Q: What does ωB97M-V//ωB97X-D3(BJ) give for the gas-phase dissociative electron attachment e⁻ + TiCp(OMe)3 → Ti(OMe)3⁻ + Cp (remark: not checked against measurements)?
A: The thermochemical threshold at 0 K is 2.77 eV.

Q: What does B2GP-PLYP-D3(BJ)//ωB97X-D3(BJ) give for the gas-phase dissociative ionization e⁻ + W(O)Me → WMe⁺ + O + 2 e⁻ (remark: not checked against measurements)?
A: The thermochemical threshold at 0 K is 14.76 eV.

Q: What does B2GP-PLYP-D3(BJ)//ωB97X-D3(BJ) give for the gas-phase dissociative ionization e⁻ + FeCpH(CO)2 → FeCpH(CO) + CO⁺ + 2 e⁻ (remark: not checked against measurements; the double hybrid and the other functionals disagree)?
A: The thermochemical threshold at 0 K is 16.72 eV.

Task: estimate the transition-state theory on optB88-vdW//r2SCAN+rVV10 result for WF6 adsorbed on a full inhibitor layer of acetylacetone (enol) (bound by Hacac + NH2* → C5H7O2* + NH3; 3.4 per nm²) on amorphous Si₃N₄ surface with 4.3 NH₂ nm⁻² and 4.3 NH nm⁻² (1.16 nm² surface unit cell) (remark: not checked against measurements; one patch of a glass that a learned potential made; the slab has a lower form; with estimated vibrations).
Answer: log10 of the first-order rate constant for molecular desorption in s⁻¹ at 250 °C 12.5